Computed values

Task: estimate the r2SCAN result for MgNi3Si2 [Imma].
Answer: bulk modulus 154 GPa

Q: What does r2SCAN with the coupling to phonons give for rhombohedral titanium niobium carbide (TiNb2C2) [R-3m, No. 166] (spin-orbit: if heavy)?
A: The Sommerfeld coefficient γ (r2SCAN, SOC-corrected where applicable) is 3.25 mJ/(mol K²).

Q: What does r2SCAN give for orthorhombic intermetallic Sr3Mg6In5 [Immm, No. 71]?
A: The superconducting gap variation across the Fermi surface (r2SCAN, SOC-corrected where applicable) is 40 %, the London magnetic penetration depth of the defect-free crystal (r2SCAN plus any SOC correction) is 72 nm, the ξ0 (clean limit, r2SCAN + any SOC correction) is 312 nm, the electron–phonon coupling constant times mean square phonon energy (r2SCAN, including any spin–orbit correction) is 112 meV², the logarithmic average phonon frequency ω_log in r2SCAN, including any spin-orbit correction is 9.9 meV and the defect-free depairing current density jdp is 6.2 MA/cm².

Task: estimate the r2SCAN result for 1T-RhTe2 [P-3m1].
Answer: spin polarization P of the electric current (P < 0 for minority spin) 0.00 %, ħω_p (minimum over directions) 4.57 eV, ωp (maximum over directions) 5.96 eV, ρ0λ 12.3 10⁻¹⁶ Ω m², resistivity–mean free path product along the most favorable axis 10.7 10⁻¹⁶ Ω m² and resistivity scaling figure of merit ρ0 × λ (worst axis) 17.7 10⁻¹⁶ Ω m²

Q: What does r2SCAN give for monoclinic Cu2HgSnSeS3 [Cm, No. 8] (remark: without scattering by electrons)?
A: The lattice thermal conductivity along the a axis at 300 K from the Boltzmann transport equation with r2SCAN is 1.91 W m-1 K-1, the κL along b at 300 K (r2SCAN, phonon BTE) is 1.98 W m-1 K-1, the r2SCAN BTE lattice thermal conductivity along c at 300 K is 1.56 W m-1 K-1, the isotropic average of the lattice thermal conductivity tensor at 300 K without isotopic disorder (phonon Boltzmann equation, r2SCAN meta-GGA) is 1.78 W m-1 K-1 and the lattice thermal conductivity along the most conductive direction at 300 K (BTE, r2SCAN) is 1.98 W m-1 K-1.

Task: estimate the r2SCAN+rVV10 result for monoclinic silver lead chloride (Ag3Pb2Cl7) [Cm, No. 8].
Answer: mass per unit volume 5.70 g/cm3, energy above the convex hull of competing phases 11 meV per atom and cohesive energy per atom 3.13 eV/atom

Task: estimate the HSE06 result for cubic Sr2GeO4 [Fd-3m, No. 227].
Answer: birefringence at 193 nm from the HSE06 band structure 0.000 and HSE06 refractive index at 193 nm 2.10

Task: estimate the r2SCAN result for the (101) face of bismutocolumbite (BiNbO4).
Answer: surface energy 0.7 J/m²

Task: estimate the HSE06 result for sulvanite-type Cu3TaSe4.
Answer: volume 24 Å³/atom

Task: estimate the r2SCAN result for HfZrO4 [P21/c].
Answer: volume 13 Å³/atom

Q: What does HSE06 give for rhombohedral Ag3Zn2SbO6 [R-3c, No. 167]?
A: The calculated band gap is 1.8 eV.

Task: estimate the r2SCAN result for orthorhombic hafnium niobium carbide (HfNb3C4) [Cmmm, No. 65].
Answer: width of the hyperbolic energy window 0.00 eV, C*ab 7, L* value 67, a* (+ red, − green) 6, b* component in CIE L*a*b* color space 4 and lowest plasma energy ħω_p over all polarisations 5.90 eV

Task: estimate the r2SCAN result for chalcopyrite BeGeP2.
Answer: mass per unit volume 3.41 g/cm3 and energy above the convex hull of competing phases -39 meV per atom

Task: estimate the r2SCAN result for tetragonal ZrCuGeAs [P4/nmm, No. 129].
Answer: width of the hyperbolic energy window 0.00 eV, C*ab 4, L* value 76, a* (+ red, − green) -3, b* component in CIE L*a*b* color space 2 and lowest plasma energy ħω_p over all polarisations 1.77 eV

Q: What does r2SCAN give for hexagonal Sr3AsP2 [P-62m, No. 189]?
A: The lattice thermal conductivity along the most conductive direction at 300 K (BTE, r2SCAN) is 3.80 W m-1 K-1.

Task: estimate the r2SCAN result for rhombohedral magnesium tungsten oxide (Mg3WO6) [R-3, No. 148].
Answer: mass per unit volume 5.38 g/cm3, energy above the convex hull of competing phases 33 meV per atom and cohesive energy per atom 5.76 eV/atom